DFT results

r2SCAN run on Zr2InS (R3m) finished: average QTAIM atomic volume of Zr = 16.8 Å³, average QTAIM atomic volume of In = 29.3 Å³, average QTAIM atomic volume of S = 20.3 Å³
r2SCAN+rVV10 run on KGaTe₂ (C2/c) finished: average QTAIM atomic volume of K = 23.6 Å³, average QTAIM atomic volume of Ga = 17.5 Å³, average QTAIM atomic volume of Te = 49.6 Å³
r2SCAN run on ZrRh (Cmcm) finished: average QTAIM atomic volume of Zr = 13.8 Å³, average QTAIM atomic volume of Rh = 22.2 Å³
r2SCAN run on Cu₃MgTe₄ (P4̄3m) finished: average QTAIM atomic volume of Cu = 16.8 Å³, average QTAIM atomic volume of Mg = 6.0 Å³, average QTAIM atomic volume of Te = 35.4 Å³
r2SCAN run on Sc₄Pd₇Ga₆ (Im3̄m) finished: average QTAIM atomic volume of Sc = 11.1 Å³, average QTAIM atomic volume of Pd = 19.9 Å³, average QTAIM atomic volume of Ga = 16.1 Å³
r2SCAN run on Ca₂AlRuO₆ (P4/mmm) finished: average QTAIM atomic volume of Ca = 11.8 Å³, average QTAIM atomic volume of Al = 3.1 Å³, average QTAIM atomic volume of Ru = 9.0 Å³, average QTAIM atomic volume of O = 12.2 Å³
r2SCAN+rVV10 run on PdSn₄P₂ (P2/m) finished: average QTAIM atomic volume of Pd = 21.9 Å³, average QTAIM atomic volume of Sn = 24.4 Å³, average QTAIM atomic volume of P = 27.7 Å³
r2SCAN+rVV10 run on C₁₂H₁₆N₂O₁₂ (P1̄) finished: average QTAIM atomic volume of C = 6.7 Å³, average QTAIM atomic volume of H = 3.7 Å³, average QTAIM atomic volume of O = 15.9 Å³, average QTAIM atomic volume of N = 13.7 Å³
r2SCAN+rVV10 run on CsTlGeS₃ (P1̄) finished: average QTAIM atomic volume of Cs = 37.4 Å³, average QTAIM atomic volume of Tl = 32.5 Å³, average QTAIM atomic volume of Ge = 13.0 Å³, average QTAIM atomic volume of S = 32.5 Å³
r2SCAN run on Pd₆Cu₅As (Immm) finished: average QTAIM atomic volume of Pd = 15.5 Å³, average QTAIM atomic volume of Cu = 11.2 Å³, average QTAIM atomic volume of As = 13.6 Å³
r2SCAN+rVV10 run on La3GeSb (Cmcm) finished: average QTAIM atomic volume of La = 27.7 Å³, average QTAIM atomic volume of Ge = 34.5 Å³, average QTAIM atomic volume of Sb = 43.6 Å³
r2SCAN run on Mg₅Cu (C2/m) finished: average QTAIM atomic volume of Mg = 15.0 Å³, average QTAIM atomic volume of Cu = 44.7 Å³
r2SCAN run on Dy2OS2 (P21/c) finished: average QTAIM atomic volume of Dy = 14.8 Å³, average QTAIM atomic volume of O = 12.7 Å³, average QTAIM atomic volume of S = 26.8 Å³
r2SCAN run on CoCuSn4 (P4/mmm) finished: average QTAIM atomic volume of Co = 15.0 Å³, average QTAIM atomic volume of Cu = 15.5 Å³, average QTAIM atomic volume of Sn = 23.4 Å³
r2SCAN run on Cs2CaV2O7 (P21/c) finished: average QTAIM atomic volume of Cs = 34.6 Å³, average QTAIM atomic volume of Ca = 12.3 Å³, average QTAIM atomic volume of V = 7.4 Å³, average QTAIM atomic volume of O = 17.7 Å³
r2SCAN run on Ag₂AuZn (I4/mmm) finished: average QTAIM atomic volume of Ag = 16.7 Å³, average QTAIM atomic volume of Au = 20.5 Å³, average QTAIM atomic volume of Zn = 11.8 Å³
r2SCAN run on CsRbCN2 (Cm) finished: average QTAIM atomic volume of Cs = 35.3 Å³, average QTAIM atomic volume of Rb = 27.7 Å³, average QTAIM atomic volume of C = 7.2 Å³, average QTAIM atomic volume of N = 21.4 Å³
r2SCAN run on Mg₄Pt₇Ga₆ (Im3̄m) finished: average QTAIM atomic volume of Mg = 5.8 Å³, average QTAIM atomic volume of Pt = 23.1 Å³, average QTAIM atomic volume of Ga = 14.9 Å³
r2SCAN+U+rVV10 run on Cs₂NiBrCl₆ (I4/mmm) finished: average QTAIM atomic volume of Cs = 38.8 Å³, average QTAIM atomic volume of Ni = 9.8 Å³, average QTAIM atomic volume of Br = 25.9 Å³, average QTAIM atomic volume of Cl = 29.8 Å³
r2SCAN run on Ag₂AlSnS₄ (I4̄) finished: average QTAIM atomic volume of Ag = 22.6 Å³, average QTAIM atomic volume of Al = 5.4 Å³, average QTAIM atomic volume of Sn = 23.3 Å³, average QTAIM atomic volume of S = 29.1 Å³
r2SCAN run on Na₂(OH)I (P2₁/m) finished: average QTAIM atomic volume of Na = 9.6 Å³, average QTAIM atomic volume of O = 21.1 Å³, average QTAIM atomic volume of H = 3.0 Å³, average QTAIM atomic volume of I = 53.2 Å³
r2SCAN run on La₂Zn₃ (Cmcm) finished: average QTAIM atomic volume of La = 25.9 Å³, average QTAIM atomic volume of Zn = 23.3 Å³
r2SCAN+rVV10 run on GeTe₂ (germanium ditelluride) (Ibam) finished: average QTAIM atomic volume of Ge = 19.0 Å³, average QTAIM atomic volume of Te = 42.3 Å³
r2SCAN run on CrCo₂Ni₆ (Fmmm) finished: average QTAIM atomic volume of Cr = 9.7 Å³, average QTAIM atomic volume of Co = 10.7 Å³, average QTAIM atomic volume of Ni = 11.0 Å³
r2SCAN run on MgSi (P2₁/m) finished: average QTAIM atomic volume of Mg = 6.8 Å³, average QTAIM atomic volume of Si = 31.3 Å³
r2SCAN run on MgPdAl₃ (Pnma) finished: average QTAIM atomic volume of Mg = 7.4 Å³, average QTAIM atomic volume of Pd = 34.7 Å³, average QTAIM atomic volume of Al = 15.3 Å³
r2SCAN+rVV10 run on Hg2OsCl8 (C2/m) finished: average QTAIM atomic volume of Hg = 23.4 Å³, average QTAIM atomic volume of Os = 13.6 Å³, average QTAIM atomic volume of Cl = 28.9 Å³
r2SCAN run on Y₃P₂Te (P3̄m1) finished: average QTAIM atomic volume of Y = 15.7 Å³, average QTAIM atomic volume of P = 31.4 Å³, average QTAIM atomic volume of Te = 39.5 Å³
r2SCAN+rVV10 run on NiIrSb₆ (C2/m) finished: average QTAIM atomic volume of Ni = 14.1 Å³, average QTAIM atomic volume of Ir = 22.6 Å³, average QTAIM atomic volume of Sb = 26.5 Å³
r2SCAN run on half-Heusler LuPtSb finished: average QTAIM atomic volume of Lu = 14.9 Å³, average QTAIM atomic volume of Pt = 26.1 Å³, average QTAIM atomic volume of Sb = 27.4 Å³
r2SCAN run on SrPd₃Al₅ (Cmcm) finished: average QTAIM atomic volume of Sr = 20.1 Å³, average QTAIM atomic volume of Pd = 32.8 Å³, average QTAIM atomic volume of Al = 10.2 Å³
r2SCAN run on Ti₂VRu (P4/mmm) finished: average QTAIM atomic volume of Ti = 10.7 Å³, average QTAIM atomic volume of V = 15.4 Å³, average QTAIM atomic volume of Ru = 23.6 Å³